Simulation summary

ωB97M-V/SMD//B3LYP-D4 gives the first transition state in the aqueous cleavage of the B-N bond of B(OH)2-NHBH2 (a cluster model of boron nitride) by HF with H3O⁺ (3 further explicit waters, etchant at 1 mol/L, its parts already together, associative path; at this point: B-F forms and H transfer) a B-N Wiberg bond order (bond to the leaving group) of 0.87, an intrinsic atomic orbital charge on the central B of 0.90 e, an intrinsic atomic orbital charge on the leaving N of -0.82 e and a B-F Wiberg bond order (forming bond) of 0.31.

r2SCAN+rVV10 gives one triplet O2 molecule in densified amorphous SiO2 network (in the ring of 10 Si and 10 O atoms forming one cell's bottleneck, centred 1.96 Å from the nearest atom of the undisturbed network, closest approach 2.38 Å (O to O)) (remark: the glass is a bond-switching model; the search can miss sites where the gas takes an electron or reacts) a length of the hop over the barrier of 6.1 Å, a largest net move of an atom of the glass in the hop over the barrier of 0.3 Å, a barrier of that single hop from its shallower side (at coarser settings) of 0.90 eV and a barrier of that single hop from its deeper side (at coarser settings) of 1.27 eV.

r2SCAN+rVV10 gives the reaction HfCl4 → HfCl3* + Cl* at a full inhibitor layer of p-toluidine (bound by toluidine → C7H8N* + ½ H2; 2.0 per nm²) on bare W(110) (1.48 nm² cell) (remark: an unconfirmed saddle) a reacting Hf-Cl distance at the transition state of 3.15 Å and a reacting Cl-W distance at the transition state of 2.69 Å.

GGA-PBEsol gives the [01-1]-oriented step edge, as found on vicinal surfaces inclined toward (111), on the (211) face of cubic molybdenum (No. 229) (obtained from the unreconstructed stepped (533) surface with single-layer steps and 14.4 Å terraces) a lowering of the step energy by relaxation (per period) of 91 meV, a number of missing neighbours per period (within 3.25 Å, beyond the terraces') of 1.33, a step period of 4.42 Å and a step height of 1.28 Å.

r²SCAN predicts that a hydrogen substitutional on oxygen in sinoite (disilicon dinitride oxide) has a Bader charge of the H atom (defect charge +1) of -0.74 e and a Bader charge of the H atom (defect charge -1) of -0.73 e.

TASK on r2SCAN geometries gives InGaZnO4 in the R3m structure with 11.1% Ti occupancy of the Zn positions (dopant density 1.4×10²¹ cm⁻³) (layered Ga/Zn ordering, periodically repeated neutral impurities, r2SCAN lattice of the pure host crystal, spin-orbit coupling not included) (remark: the same calculation in HSE06 missed its lab check; the Fermi level is uncertain) a Fermi level above the valence band edge of 4.029 eV and a rise of the absorption edge of 1.369 eV.

rev-vdW-DF2 predicts that Ru(tmm)(CO)2 adsorbed on Ru(0001) precovered with 9.8 O per nm² (1.02 nm² cell, tmm: trimethylenemethane) has a shortest bond from adsorbate Ru to surface Ru of 2.67 Å, a shortest bond from adsorbate C to surface Ru of 2.23 Å, a longest Ru-C bond length within the adsorbate of 2.28 Å, a C-C bond length within the adsorbate of 1.43 Å and a C-O bond length within the adsorbate of 1.17 Å.

PBEsol + Landauer transport predicts that the Σ49 (853)[-111] symmetric tilt grain boundary in bcc Ta (remark: the same calculation in r2SCAN missed its lab check) has a specific resistance of 0.722 fΩ m², a mean electron reflection probability of 56.1 % and a Landauer conductance per area of 0.7775 ×10¹⁵ S/m².

CCSD(T)//PBE0-D3(BJ) predicts that the gas-phase reaction PCl → P + Cl has a bond dissociation enthalpy at 298 K of 307.0 kJ/mol.

r2SCAN+rVV10 gives the reaction Ga* + F* + CH4(g) → Ga(CH3)* + HF(g) at a top Ga atom (originally bonded to 5 F) on GaF3(01-12) at its fivefold site (cell area 2.01 nm²) (remark: not checked against measurements; a state may be metastable) a reaction energy of the ligand's uptake of 1.58 eV.

harmonic transition-state theory on RPBE//rev-vdW-DF2 gives SiBr3Cl(ads) → SiBr2Cl(ads) + Br(ads) on TiSi(210) (Si termination, b < c < a setting) (remark: the saddle is mainly another motion than the bond's breaking; the reactant is unbound in this method, so this means little) a log10 of the forward rate constant in s⁻¹ (200 °C) of 9.6, a log10 of the forward rate constant in s⁻¹ (300 °C) of 10.1 and a log10 of the forward rate constant in s⁻¹ (400 °C) of 10.4.

r2SCAN ΔSCF on HSE06 geometries predicts that an O atom (bonded to 1 O at 1.48 Å and 3 Hf at 2.18 to 2.66 Å; 5.3 Å from the defect's centre; 4.0 Å into the amorphous HfO2 from the interface) at an O vacancy with added 2 F (charge +2; 0.9 Å into the amorphous HfO2 from the interface) in a stack of amorphous InGaZnO4 capped with amorphous HfO2 (remark: atoms' shifts narrowly missed their lab check; one small model of the interface; includes a wider rearrangement of the stack; atoms move off their sites; a final state kept from drawing electrons into an empty level) has a core-level O 1s binding-energy shift (relative to the same atom without the defect) of 2.90 eV.

binary-encounter-Bethe (BEB) theory on Hartree-Fock orbitals with an ωB97M-V threshold gives gaseous GaMe2(dmp) (name: (3-dimethylaminopropyl)dimethylgallium) (remark: not checked against measurements) an electron-impact ionization rate coefficient (Maxwellian electrons, kT = 2 eV) of 6.3e-16 m³/s, an electron-impact ionization rate coefficient (Maxwellian electrons, kT = 3 eV) of 4.7e-15 m³/s, an electron-impact ionization rate coefficient (Maxwellian electrons, kT = 5 eV) of 3e-14 m³/s and an electron-impact ionization rate coefficient (Maxwellian electrons, kT = 10 eV) of 1.6e-13 m³/s.

HSE06-D3(BJ)//r2SCAN+rVV10 predicts that an inhibitor layer of aniline (bound by aniline + OH* → C6H6N* + H2O) on amorphous WO3 with 4.1 OH/nm² (model of the native oxide on W) (supercell area of 1.46 nm²) (remark: r2SCAN+rVV10 missed its lab check on layers' densities and losses; one patch of a glass that a learned potential made; this layer may not form) has a reaction energy per added molecule (from 0 to 0.7 per nm²) of -0.15 eV, a reaction energy per added molecule (from 0.7 to 1.4 per nm²) of -0.17 eV, a reaction energy per added molecule (from 1.4 to 2 per nm²) of -0.11 eV, a reaction energy per added molecule (from 2 to 2.7 per nm²) of 0.02 eV and a reaction energy per added molecule (from 2.7 to 3.4 per nm²) of 0.40 eV.

LAK on r2SCAN geometries predicts that a Zn atom (bonded to 5 O at 1.98 to 2.43 Å) in a-In-Zn-O (cation ratio In:Zn = 1:3) (quenched structure 3, no defects) (remark: such values missed their lab check; a learned potential made the glass) has a quadrupole coupling C_Q of ⁶⁷Zn of -20.5 MHz.

HSE06 ΔSCF on r2SCAN+rVV10 geometries gives a surface N atom (bonded to 2 H and Si, and to Al of the adsorbate; donating 2 H bonds to N; 0.1 Å below the adsorbate-free surface's top heavy atom) beside intact adsorbed AlCl3 on β-Si3N4(0001) with 6.0 NH2 and 6.0 NH per nm² (coverage 0.67 per nm²) (remark: its lab check passed, but had no case like this) a core-level N 1s binding energy (from the vacuum level of the adsorbate-free surface, calibrated to one measured line) of 403.07 eV and a core-level N 1s binding-energy shift (relative to the substrate's own line) of 2.64 eV.